Simulation summary

When Zr substituting for Ca in Ba2CaMg3 [P4/mmm] (25% Zr) is calculated with PBEsol, the density of states within about 0.4 eV of the Fermi level is 0.968 states/eV per atom.
When Si substituting for Ti in rock-salt TiN [Fm-3m] (1 in 27) is calculated with HSE12s, the density of states within about 0.4 eV of the Fermi level is 0.308 states/eV per atom.
We ran PBEsol on LaPdSn [P31m] and found that its density of states within about 0.4 eV of the Fermi level is 0.401 states/eV per atom.
When Ta2ZnBr5Cl [Cm, monoclinic] is calculated with vdW-DF2 (remark: doubtful: the average over energy may be far from the value at the Fermi level itself, and can even change the other way), the density of states within about 0.4 eV of the Fermi level is 0.452 states/eV per atom.